First-principles data

Compound; Symmetry; System; Theory; ⁶⁹Ga nuclear quadrupole coupling eQV_zz/h [MHz]; Integrated spin magnetization in the atom's Voronoi volume [electrons]
β-Ga2O3; C2/m; Ca on Ga's site, charge 0, spin 1/2, on the Ga site with 6 O at a mean 2.00 Å, about C1 symmetry, nucleus: Ga with 6 O at 1.94 to 2.08 Å, 4.41 Å from the atom with the most spin; r2SCAN on HSE06 geometries; 11.5; 0.000